DFT results

Crystal & Symmetry & Case & Method & Remark & Result \\
\hline
PtCoSi$_{2}$ & Pmn2$_{1}$ & Pd replacing Pt, 1 out of 8 & PET-MAD-S 1.6 (machine-learned potential) & - & substitution energy E$_{sub}$ 0.5 eV \\
Cd$_{6}$Te$_{2}$S$_{3}$Se & Cm & - & GGA-PBEsol & - & volume 28 A^3/atom \\
InGa4Sb5 & Cm & - & GGA-PBEsol & - & lattice constant a 7.589 Å; b 4.382 Å; cell parameter along the c axis 18.09 Å \\
Ag & Fm-3m & (111) facet, 7.0 Å slab & PBE+D3(BJ) & - & N(E) within ~0.2 eV of E$_{F}$ 0.300 states/eV per atom \\
Ga$_{4}$Ti$_{2}$Zr & I4/mmm & neutral vacancy on the Ga sublattice, cell size N$_{atoms}$ = 28 & r²SCAN & - & average outward movement of the atoms coordinating the defect site -0.057 Å; greatest distance moved by any host atom 0.070 Å \\
zincblende SiGe & - & - & GGA-PBE & - & B$_{0}$ 74 GPa \\
MoHfN$_{2}$ & P-6m2 & neutral vacancy on the N sublattice, cell size N$_{atoms}$ = 36 & GGA-PBE & - & N(E) within ~0.4 eV of E$_{F}$ 0.475 states/eV per atom \\
AlInAg$_{2}$Se$_{4}$ & I-4 & - & HSE06@PBE & - & computed min. direct gap 1.466 eV \\
MoTaS$_{3}$Se & P3m1 & I replacing S (site 1 of 3), 1 out of 12 & DFT-LDA & doubtful: it includes the strain energy of another functional's geometry & substitution energy E$_{sub}$ 0.3 eV \\
Zn$_{4}$S$_{3}$Se & Cm & (010) facet, 7.7 Å slab & PET-OMAD-S (machine-learned potential) & - & surface formation energy 0.4 J/m² \\
RhLi$_{4}$H$_{4}$ & I4/m & (001) facet, 6.1 Å slab & r²SCAN & - & N(E) within ~0.2 eV of E$_{F}$ 0.127 states/eV per atom \\
InGa2Al3N6 & P3m1 & neutral Al vacancy (site 3 of 3), 36-atom cell & GGA-PBEsol & - & average outward movement of the atoms coordinating the defect site 0.318 Å; greatest distance moved by any host atom 0.335 Å \\
MoNbS$_{2}$Se$_{2}$ & P3m1 & Sb replacing Mo, 1 out of 4 & PBE+D3(BJ) & doubtful: the cell isn't fully relaxed & N(E) within ~0.4 eV of E$_{F}$ 0.523 states/eV per atom \\
SnSSe & P2$_{1}$/m & two-dimensional (2D) nanosheet, 2-layer-thick film & HSE06@PBE & - & computed min. direct gap 1.755 eV \\
PdPtGeSi & P2$_{1}$/m & - & GGA-PBEsol & - & shortest interatomic distance d$_{min}$ 2.410 Å \\
B$_{6}$P & R-3m & - & GGA-PBEsol & - & ε$_{s}$ 8 \\